Simulation summary

According to PBEsol on HSE06 geometries, the Hf–N complex (Hf_Al–N_i) in w-aluminum nitride (charge +1, spin 1/2, about C1 symmetry, nucleus: Al with 4 N at 1.80 to 1.86 Å, 1.8 Å from the atom with the most spin) (remark: the isotropic part lacks core polarization) has an isotropic hyperfine parameter a for ²⁷Al of -1.24 MHz and an axial part b of the aluminum-27 hyperfine interaction (A∥ = A_iso + 2b) of 1.96 MHz. According to r2SCAN+rVV10 on r2SCAN geometries, the recoil ejection of S from the surface of initially adsorbate-free Ru(0001) slab with S added at an areal density of 1.3 nm⁻² (outward normal impulse on an outermost sulfur atom bound to the surface via 3 ruthenium neighbors, 0.76 nm² simulation cell at 0 K) (remark: the same calculation in r2SCAN missed its lab check on differences between elements' cohesive energies) has a rigid dissociation energy for loss of neutral S (no atoms relaxed) of 6.27 eV. According to DFT (PBEsol), the band of the Si-O stretch of OH bonded to Hf and Si (one mode per cell) at the reacting site after the step O-Hf(OMe)3* → O-HfH(OMe)2* + H2C=O (earlier: Hf(OMe)4 monomer binds at O-H and loses OMe as MeOH) on α-cristobalite SiO2(101) with 4.9 single silanols per nm² (1.6 nm² cell) (remark: such values missed their lab check in r2SCAN+rVV10; another conformer than in r2SCAN+rVV10; the product may have lower forms) has a vibrational frequency in the harmonic approximation of 805 1/cm. According to PBEsol on HSE06 geometries, the La–H complex (La_Zr–H_i) in monoclinic zirconium dioxide (charge +1, spin 1/2, about C1 symmetry, nucleus: La with 7 O at 2.29 to 2.45 Å and 1 H at 2.86 Å, part of the defect, 2.35 Å from the atom with the most spin) (remark: a lower, rearranged state exists; the isotropic part lacks core polarization) has an isotropic hyperfine constant a_iso of ¹³⁹La of 88.2 MHz and a lanthanum-139 axial hyperfine parameter b (with A∥ = a + 2b) of 46.7 MHz. At the DD-PBE0 on HSE06 geometries level, the La–Ta complex (La_Hf–Ta_Hf) in orthorhombic hafnia (Pca21, #29) (charge -3, spin 1/2, about C1 symmetry, nucleus: O with 4 Hf at 2.13 to 2.26 Å, 3.67 Å from the atom with the most spin) (remark: the electron may be partly the host's own) shows an isotropic part of the ¹⁷O hyperfine tensor of -4.74 MHz, a ¹⁷O anisotropic HFCC A_aniso (A∥ = A_iso + 2A_aniso) of -1.39 MHz, a ¹⁷O NQCC of -1.66 MHz and a Voronoi spin population of the atom of 0.020 electrons. According to DFT (r2SCAN), N on O's site in bixbyite In2O3 (Ia-3) (charge +3, C1 symmetry, local vibrational mode: the only one, mainly a stretch of O-N) has a mode kinetic energy fraction on the defect N of 0.53, a squared amplitude of the normalised mass-weighted eigenvector on one O atom at a distance of 1.27 Å from the defect N of 0.47 and a vibration angle of the defect's N atom from a ⟨110⟩ direction of 3 deg. At the all-electron r2SCAN ΔSCF on r2SCAN+rVV10 geometries level, a Cl atom (bonded to Al; one of 2 alike) of gaseous dichloro(methyl)aluminium (AlMeCl2) (free molecule) (remark: its lab check passed, but lacked some of these elements) shows a Cl 2p3/2 BE shift (reference: Cl attached to H in HCl vapor) of -1.47 eV. According to PBEsol on r2SCAN geometries, an Mg atom occupying an W site in amorphous Ta40W35Si25 (unweighted average over sites) (remark: not checked against measurements; a learned potential made the glass; only 2 sites gave a value) has a site-substitution energy against elemental bulk Mg and W of 0.86 eV. According to HSE06 on r2SCAN geometries, an O atom (bonded to 2 In, 1 Ga and 1 Zn; 3.24 Å from the defect) at an O vacancy holding one H (charge -1; as H on metal; the missing O was bonded to 1 In and 2 Ga; nearest metals Ga at 1.7 Å, Ga at 1.8 Å, In at 2.4 Å, Zn at 2.8 Å and Zn at 3.2 Å) in InGaZnO4 in the amorphous phase (remark: such values missed their lab check; a learned potential made the glass; metals trap two of the electrons, and in HSE06 such forms are almost never as stable as charge +1) has a ¹⁷O NMR quadrupolar coupling parameter C_Q of -1.77 MHz. According to r2SCAN+rVV10, the reaction Si-Si + H2S → Si-SH + H-Si of one molecule with one Si-Si bond in hydrogenated a-Si containing 10 atomic percent hydrogen (represented by H12Si108) (at one 2.39 Å bond selected for its low-energy transition state, attacked Si coordinated to 4 Si, leaving Si to 4 Si at 94°, 120° and 124° to that bond) (remark: not checked against measurements; a learned potential made the glass; some cells of the glass have a lower form) has a pre-reactive complex energy relative to the separated reactants (free molecule and empty glass) of 0.01 eV. At the PBEsol on r2SCAN geometries level, Au migration by the vacancy mechanism in TaB2 (P6/mmm) (on Ta's site, paired with a vacancy of Ta) (remark: the same calculation in r2SCAN missed its lab check) shows an activation energy for diffusion with a frozen-in vacancy concentration of 4.97 eV. At the HSE06 at r2SCAN's lattice level, the Ga–O complex (Ga_Al–O_i) in alpha-aluminum oxide (charge +1, C1 symmetry, local vibrational mode: the only one, mainly a stretch of O-O) (remark: its lab check passed, but had no case like this) shows a vibrational frequency in the harmonic approximation of 1278 1/cm. According to r2SCAN+rVV10, the reaction Ge-S + HCl → Ge-Cl + H-S of one molecule with one Ge-S bond in GeS2 glass (one bond selected for low ETS, r = 2.15 Å, CN(attacked Ge) = 3 S, CN(leaving S) = 2 Ge, θ(Ge–S–Ge) = 105°) (remark: a learned potential made the glass; the molecule splits at another bond first) has a theoretical band gap Eg of the simulation cell (Γ point, product) of 2.05 eV. According to harmonic transition-state theory on r2SCAN+rVV10//rev-vdW-DF2, the reaction Rh(acac)(cod)* → Rh(acac)* + cod* on Rh(111) precovered with 23.5 B per nm² (1.57 nm² cell, acac: acetylacetonate, cod: 1,5-cyclooctadiene) (remark: the same calculation in rev-vdW-DF2 missed its lab check on clean surfaces' barriers; the surface itself rearranges; an adsorbed state may be short-lived; the layer has a lower arrangement that the search missed; the barrier may be far too high, as the path may not begin at the reactant's lowest pose; the layer rearranges into a higher form than its reference, and a lower one may exist; the search may have missed a lower arrangement of the layer; the path may rise further; only an estimate, as no saddle converged; the slab's lower magnetic state isn't used; may be too fast, as any rise to the separated fragments isn't counted) has a log10 k_fwd (s⁻¹) at 200 °C of 5.7, a log10 k_fwd (s⁻¹) at 300 °C of 7.0 and a log10 k_fwd (s⁻¹) at 400 °C of 7.9. At the ωB97M-V//ωB97X-D3(BJ) level, the gas-phase dissociation Sn(iPr)(NMe2)3⁺ → Sn(iPr)(NMe2)2 + NMe2⁺ (rearranged) (remark: not checked against measurements) shows a dissociation energy D_0 of 1.35 eV. According to LC-ωPBE-D3(BJ)/SMD//B3LYP-D4, H2PO4⁻-mediated W–O bond scission in the WO3 model cluster WO2(OH)-OWO2OH in water (alternative path (not the lowest found) with the incoming ligand adding to the metal first, 3 extra explicit waters, 1 M etchant) (remark: this method missed its lab check; the metal has fewer neighbors than in many solids, so may react far more easily than its film; the metal may hold too few waters; ωB97M-V's barriers on metals are below measured ones; forms with a further bridge, which can be much lower, were left out) has an overall free-energy barrier ΔG‡ (25 °C, largest climb from the reactants or any earlier minimum) of 44.0 kJ mol⁻¹. According to rev-vdW-DF2, Al(C2H5)3 adsorbed on Al-terminated D023-ZrAl3(110) (remark: this method missed its lab check on binding energies; some starts fell apart, so it may be short-lived) has an adsorption Gibbs free energy ΔG_ads(T, p) at T = 200 °C and p = 10 Pa, harmonic approximation of 0.09 eV, an adsorption Gibbs free energy ΔG_ads(T, p) at T = 300 °C and p = 10 Pa, harmonic approximation of 0.39 eV and an adsorption Gibbs free energy ΔG_ads(T, p) at T = 400 °C and p = 10 Pa, harmonic approximation of 0.68 eV. At the PBE0-D3(BJ)//ωB97X-D3(BJ) level, the encounter complex of the gas-phase oxidative addition Ir(Me-amd)(CO) + SiH2Cl2 -> IrH(Me-amd)(SiHCl2)(CO) (singlet; Me-amd: N,N'-dimethylacetamidinate) (remark: not checked against measurements) shows a H(298 K) − ΣH(free reactants, 298 K) of -27.5 kJ mol⁻¹. According to DFT (r2SCAN), the O–vacancy complex (O_Se–V_Se) in 2H-tungsten diselenide (P63/mmc, #194) (2H polytype, at the measured lattice, charge -1, Cs but nearly C3v symmetry, local vibrational mode: the highest of 3) has a vibrational frequency in the harmonic approximation of 565 1/cm and a harmonic wavenumber after ¹⁶O → ¹⁸O isotopic substitution of the defect's oxygen of 535 1/cm. At the HSE06 (partly with r2SCAN force constants) + T-matrix and Boltzmann transport level, a B-on-O substitution in wurtzite zinc oxide (1×10²⁰ cm⁻³ defects in the +3 charge state, B displaced on relaxation into an interstitial–vacancy-like pair, without phonon–carrier scattering) (remark: the same calculation in r2SCAN missed its lab check on dopants that give free carriers; the defect's scattering is probably a little low; from a small supercell, whose images affect the defect strongly; the force constants are rough) shows an in-plane (⊥ c) lattice thermal conductivity at 300 K of 20.6 W/m-K and a c-axis lattice thermal conductivity κL at 300 K of 19.2 W/m-K. According to DFT (r2SCAN), the Mg–P complex (Mg_In–P_In) in zinc-blende indium phosphide (charge 0, C1 symmetry, local vibrational mode: the 7th highest of 12 found about its light atoms, mostly of atoms other than the defect's P and Mg, in a phonon gap) (remark: its lab check passed, but had no case like this; further local modes may be missing) has a vibrational frequency in the harmonic approximation of 264 1/cm. At the DFT (r2SCAN) level, an O atom (bonded to 2 Ga and 1 Zn; 3.13 Å from the defect) at an O vacancy (charge +2; the missing O was bonded to 3 Ga; nearest metals Ga at 1.7 Å, Ga at 2.4 Å, Ga at 2.7 Å, Ga at 2.9 Å and Ga at 3.2 Å) in amorphous oxide of Ga and Zn in the atomic ratio 5:1 (remark: such values missed their lab check; a learned potential made the glass) shows a ¹⁷O NMR quadrupolar coupling parameter C_Q of 6.30 MHz and an asymmetry parameter of the nuclear quadrupole interaction of 0.73. At the HSE06-D3(BJ) on r2SCAN+rVV10 geometries level, a bilayer of SnSSe (Se-Sn-S from the bottom) on GaSe midway between AbbA BcA and AbbA CaB stacking (registry given bottom first, anions in caps, strained to a shared lattice constant a) (remark: not checked against measurements) shows an electrostatic potential jump from the vacuum below to the vacuum above of -339.0 mV. According to DFT (r2SCAN), cleavage along the (100) plane of cubic aluminum antimonide (F-43m, #216) (cleaved between atomic layers 1.54 Å apart, one surface Al-terminated and the other Sb-terminated) has a largest local moment μ_max for a cleavage gap opened by 1.9 Å without relaxation of 0.14 μ_B, a largest local moment μ_max for a cleavage gap opened by 2.6 Å without relaxation of 0.19 μ_B and a largest local moment μ_max for a cleavage gap opened by 3.6 Å without relaxation of 0.21 μ_B. At the HISS level, an O vacancy near the interface of amorphous Al2O3 on monolayer MoS2 (2.8 Å into the amorphous Al2O3 from interface 2, at a site bonded to 3 Al, Fermi level at the VBM of monolayer MoS2, against O2 molecules) (remark: one site in one model; a nearby site is lower; a lower state of another sort isn't counted; a lower structure may be missing; not checked against measurements) shows a ΔEf, charge state +2 of 1.30 eV. At the transition-state theory with Eckart tunneling on PW6B95-D3(BJ)//ωB97X-D3(BJ) level, the gas-phase protolysis MoO2(NH2)Cl + NH3 → MoO2(NH2)2 + HCl (remark: the same calculation in ωB97M-V missed its lab check on rates) shows a log10 rate constant (cm3 molecule-1 s-1, 100 °C, high-P limit) of -22.4, a log10 rate constant (cm3 molecule-1 s-1, 200 °C, high-P limit) of -20.5, a log10 rate constant (cm3 molecule-1 s-1, 300 °C, high-P limit) of -19.2 and a log10 rate constant (cm3 molecule-1 s-1, 400 °C, high-P limit) of -18.3. According to DFT (r2SCAN), α-Ga2O3 (R-3c) doped with F on 1.04% of the O sites (6.5×10²⁰ cm⁻³) (neutral dopants in a periodic supercell, undoped r2SCAN lattice parameters, without SOC) (remark: not checked against measurements) has a VBM energy of the doped crystal relative to the pristine VBM, after alignment at the host cores of -0.019 eV, a remaining spectral weight at the top of the valence band of 97 %, a F contribution to the valence band maximum of 0.0 %, a change in CBM energy due to doping, with the host atom cores as reference of -0.056 eV, a spectral weight PKm(k) of the conduction band edge state of 99 % and an atom-projected weight of F at the conduction band edge EC of 0.3 %. According to r2SCAN+rVV10, monolayer H-terminated Ge(110) (one H per top Ge atom) after adsorbing 0.7 HF molecules per nm² (1.36 nm^2 surface supercell) (remark: a rebuilt layer, which a real surface needn't reach) has a N_broken (back bonds, per cell) of 1. At the DFT (r2SCAN) level, cubic gallium antimonide (F-43m, #216) (shear plane (111), shear direction [11-2], remaining stresses zero) (remark: this method missed its lab check) shows a theoretical strength in shear τth (first local maximum of the Cauchy stress) of 4.08 GPa and a ratio of ideal shear strength to shear modulus of 0.143. At the DFT (r2SCAN) level, Nb diffusion by exchange with a vacancy in hexagonal hafnium (P63/mmc, #194) (Hf-site substitutional–vacancy pair, vacancy also on the Hf site) shows a magnetic moment of Nb in the lowest-energy state of 0 μ_B, a relaxation volume Ω_rel of the lowest-energy state of -12.4 Å^3 and a nearest niobium-hafnium separation in the lowest-energy state of 3.08 angstrom. According to DFT (PBEsol), the band of the antisymmetric deformation of CH3 bonded to Si (2 modes per cell) at the reacting site after the step SiHMe3 → SiMe3* + H* on bare (110)-oriented Mo (supercell cross-section 1.1 nm²) (remark: such values missed their lab check in r2SCAN+rVV10; the product may have lower forms) has an intensity-weighted ⟨ν̃_harm⟩ of 1373 1/cm. At the r2SCAN+rVV10 level, an adatom of Co on free-standing monolayer 1T-HfS2 (remark: depends on the cell's size; not checked against measurements) shows a binding energy of the free neutral atom to the sheet (positive if bound) of 3.56 eV.